Simulation summary

1. Ba2Pd3Ga (space group Pmm2): MACE-MPA-0 (machine-learned potential) volume 27.3 Å³/atom
2. GaCd2CuS4 (space group I-4): DFT-LDA hole mass (harmonic mean over directions) 0.238 m_e
3. Sn3InAg4Sb4 (space group Pm): SG4 formation energy -0.01 eV/atom
4. InNi2Zr (space group Fm-3m), on the lattice of TiNi2In: LAK density of states within about 0.2 eV of the Fermi level 0.707 states/eV per atom, mean Fermi velocity 3.624 10⁵ m/s, spin polarisation near the Fermi level -8.25 %, largest spin moment on one atom 0.201 μB